DFT results

compound	space group	system	method	remark	result
CH3C(CH2)CHC(CH3)CH2O(ads) → CH3C(CH)CHC(CH3)CH2O(ads) + H(ads) on the Ru(10-11) surface	-	-	rev-vdW-DF2	-	C-H distance in the transition state (breaking bond) 1.63 Å; magnitude of the transition state's imaginary frequency (rigid slab) 836 cm-1; net Bader charge on the adsorbate in the transition state -1.05 e; zero-point correction to the forward barrier -0.10 eV
corundum (alumina)	-	tin substituting for aluminum, defect charge -1, concentration 1e20 cm⁻³, carrier-phonon scattering not included	PBEsol (partly with r2SCAN force constants) + T-matrix and Boltzmann transport	the same calculation in r2SCAN missed its lab check on dopants that give free carriers; the defect's scattering is probably a little low	mean phonon-defect scattering rate (2 THz) 3.0 ns⁻¹; mean phonon-defect scattering rate (3 THz) 89 ns⁻¹; mean phonon-defect scattering rate (4 THz) 370 ns⁻¹; mean phonon-defect scattering rate (6 THz) 110 ns⁻¹; mean phonon-defect scattering rate (8 THz) 160 ns⁻¹; mean phonon-defect scattering rate (12 THz) 230 ns⁻¹
reaction Ni(tmeda)Cl* → Ni(tmeda)* + Cl* on Ni-terminated δ-Ni2Si(100) (axes b < a < c)	-	tmeda: tetramethylethylenediamine	RPBE//rev-vdW-DF2	the top lies below the separated reactants or products	activation barrier from the adsorbed reactant -0.03 eV
gaseous StBu	-	name: tert-butanethiyl radical	binary-encounter-Bethe (BEB) theory on Hartree-Fock orbitals with an ωB97M-V threshold	not checked against measurements	electron-impact ionization rate coefficient (Maxwellian electrons, kT = 2 eV) 3.5e-16 m³/s; electron-impact ionization rate coefficient (Maxwellian electrons, kT = 3 eV) 2.7e-15 m³/s; electron-impact ionization rate coefficient (Maxwellian electrons, kT = 5 eV) 1.8e-14 m³/s; electron-impact ionization rate coefficient (Maxwellian electrons, kT = 10 eV) 9.5e-14 m³/s
In-Ga-O in the amorphous phase (In:Ga at. ratio 1:2)	-	Ga atom (neighbours O at 1.84, 1.87, 1.88 and 1.89 Å; nearest metal In at 2.95 Å; 4.27 Å from the defect) at an O vacancy (charge +1; the missing O was bonded to 1 In and 2 Ga; nearest metals Ga at 1.5 Å, Ga at 1.9 Å, In at 2.4 Å, Ga at 3.5 Å and Ga at 3.5 Å)	LAK on r2SCAN geometries	a learned potential made the glass; this form is never the stable one in HSE06	net s spin on the atom (in its PAW sphere) 0.006 electrons; net p spin on the atom (in its PAW sphere) 0.007 electrons; net d spin on the atom (in its PAW sphere) 0.001 electrons
gas-phase dissociative ionization e⁻ + Te(SiMe3)Cl → Te(SiMe3) + Cl⁺ + 2 e⁻	-	-	PBE0-D3(BJ)//ωB97X-D3(BJ)	not checked against measurements	thermochemical threshold energy at 0 K 15.61 eV
the reaction Ti(CH3)2* + H* → Ti(CH3)* + CH4* on Al-terminated Al3Ti(110)	-	-	harmonic transition-state theory on RPBE//rev-vdW-DF2	the saddle is only one stage's, and another may be higher; a lower minimum lies just before the saddle; DFT didn't follow the whole path	log10 of the forward rate constant in s⁻¹ (200 °C, per site at unit coverages) 7.3; log10 of the forward rate constant in s⁻¹ (300 °C, per site at unit coverages) 8.5; log10 of the forward rate constant in s⁻¹ (400 °C, per site at unit coverages) 9.3
proton dissociation step [Ru(C4H5O6)(H2O)4]^2+ <=> [Ru(C4H4O6)(H2O)4]^+ + H^+ in water	-	ligand, in any protonation state: L-tartrate	ωB97M-V/SMD//B3LYP-D4 with no outer waters and a literature proton hydration energy	this method missed its lab check; the method's mean absolute error on like measurements is 4.1 log units	pKa at 25 °C -6.9; standard Gibbs energy of reaction at 25 °C -39.6 kJ/mol
SiO2 on Si(111)	-	Si dangling bond (backed by three Si, a centre of the Pb family) near the interface, 0.8 Å into the Si from interface 2	TASK	one site in one model; shallow levels aren't counted	stable charge with the Fermi level at the VBM of Si 0.00 e; stable charge with the Fermi level at the CBM of Si -1 e
low-density amorphous InGaZnO4 (5.53 g/cm³)	-	O atom (bonded to 1 In, 1 Ga and 1 Zn; 3.37 Å from the defect) at interstitial H (charge +1; as a hydroxyl; nearest metals Ga at 2.3 Å, In at 2.8 Å, In at 2.9 Å, In at 3.2 Å and In at 3.3 Å)	r2SCAN meta-GGA	such values missed their lab check; a learned potential made the glass	quadrupole coupling C_Q of ¹⁷O 4.22 MHz; field-gradient asymmetry η 0.56
rutile TiO2 with 4 Al_Ti and 2 V_O per 8-f.u. cell	-	most stable ordering identified (P1), optimized at zero stress, undistorted rutile axes labeled so that a ≤ b	DFT-LDA	not checked against measurements; the rutile cell is probably only metastable	lattice constant a 4.453 Å; lattice constant b 4.481 Å; lattice constant c 2.918 Å; volume per formula unit 29.11 Å³; largest deviation of a cell angle from 90° 0.5 degrees
SbBr3 on α-cristobalite SiO2(101) with 4.9 single silanols per nm²	-	undissociated, 0.61 molecules/nm²	HSE06-D3//r2SCAN+rVV10	the same calculation in r2SCAN+rVV10 missed its lab check	adsorption energy (negative if bound) -0.89 eV
4H-SiC	P63mc	interstitial N next to interstitial O, 4H polytype, charge +1, on the C site with 4 Si at 1.89 Å, atom: Si with 1 N at 1.63 Å, 1 O at 1.73 Å and 2 C at 1.78 Å, 1.6 Å from the defect	r2SCAN ΔSCF	such values missed their lab check; the frozen core may make Si's shifts 10 to 20% too large	core-level Si 2p binding-energy shift (relative to the same site in the perfect crystal) 0.93 eV; core-level Si 2p binding-energy shift (relative to the mean over Si's sites in the perfect crystal) 0.95 eV; initial-state part of the Si 2p shift (relative to the same site in the perfect crystal) 0.66 eV; final-state (screening) part of the Si 2p shift (relative to the same site in the perfect crystal) 0.27 eV
wurtzite-type AlN with gadolinium substituted on 16.7% of the cation sites	-	(0001)-oriented film at +3% biaxial strain, single Al40Gd8N48 special quasirandom structure	DFT (PBEsol)	not checked against measurements	static permittivity perpendicular to c (at fixed strain) 10.50; static permittivity along c (at fixed strain) 13.24
isolated neutral N–O atom pair	-	state: lowest found, energy reference: free atoms	scalar-relativistic CCSD(T)	not checked against measurements	interaction energy (0.25 Å apart) 866.3 eV; interaction energy (0.3 Å apart) 600.7 eV; interaction energy (0.35 Å apart) 429.4 eV; interaction energy (0.4 Å apart) 304.4 eV; interaction energy (0.45 Å apart) 213.5 eV; interaction energy (0.5 Å apart) 148.2 eV
gas-phase reaction Ba(EtCp)2 → Ba(EtCp) + EtCp	-	-	PBE0-D3(BJ)	-	shortest Ba-C distance to the leaving ligand in the reactant 2.894 Å; longest Ba-C distance to the leaving ligand in the reactant 2.950 Å; total Wiberg-Mayer bond order to the leaving ligand 0.37; Bader charge on the leaving ligand in the reactant -0.72 e; electronic dissociation energy to unrelaxed fragments 390 kJ/mol